In experiments on CdTe0.2S0.8 (alloy, wurtzite, P63mc), the optical gap is 2.0 eV (film, direct allowed transition, optical transmission). When tetragonal ordered CdTe0.2S0.8 in I-4m2 is calculated with HSE06 hybrid DFT, the theoretical lowest direct bandgap is 1.39 eV.

We ran r2SCAN meta-GGA on rutile-type O2Ta and found that its E_f is -2.81 eV atom⁻¹.

We ran r2SCAN meta-GGA on monoclinic H4O4P2Sr in C2/c and found that its ρ is 2.59 g cm⁻³, its decomposition energy (negative if stable) is 41 meV per atom and its cohesive energy of the solid is 4.29 eV atom⁻¹.

When the (11-23) surface plane of rhombohedral calcium aluminum silicide (Ca2Al3Si) in R-3m is calculated with r2SCAN meta-GGA, the electron work function is 3.34 eV.